First-principles data

epsilon-Ti2N, neutral nitrogen-site vacancy, supercell of 24 atoms, under titanium-rich conditions
functional: SevenNet-0 (machine-learned potential)
formation enthalpy: 0.40 eV

ordered Sn0.1Ge0.7Si0.2 in Cm, neutral germanium antisite on the silicon site (next to 3 Ge and 1 Sn), supercell size: 40 atoms
functional: SCAN
average DOS within approximately ±0.4 eV of the Fermi level: 0.046 states/eV per atom

Ga4AlAs4Sb in Imm2
functional: PET-OMat-S (machine-learned potential)
lowest zone-center optical phonon frequency (negative if imaginary): 50.78 cm-1

ordered In0.625Ga0.375P0.5Sb0.5 in Pm
functional: PBEsol
formation enthalpy: -0.11 eV atom⁻¹

AlNb2 in P63/mmc, (11-20) facet, thickness t = 7.0 Å
functional: SevenNet-0 (machine-learned potential)
surface energy: 2.09 J m⁻²

MoVS4 in P-3m1, neutral sulfur-site vacancy (site 4 of 4), supercell size: 48 atoms
functional: r²SCAN+D3(BJ)-ATM
average DOS within approximately ±0.4 eV of the Fermi level: 0.175 states/eV per atom
spin polarization near the Fermi level: -32.45 %
total magnetization of the cell: 7.407 μB
maximum local spin moment: 0.845 μB

InAlN2 in I-42d
functional: B3LYP
calculated widest band gap in the vicinity of the Fermi level: 2.998 eV
calculated HOMO-LUMO gap: 2.998 eV
measured: Al0.5In0.5N (alloy, wurtzite, P63mc): optical gap 2.56 eV (film, sputtered on sapphire, degenerate n-type 10^20-10^21 cm-3, Burstein-Moss shifted)

CaSb2 in Cmcm, neutral Ca vacancy, 30-atom cell
functional: PBEsol
average displacement of first-nearest-neighbor atoms away from the defect site: -0.088 Å
maximum host-atom displacement: 0.150 Å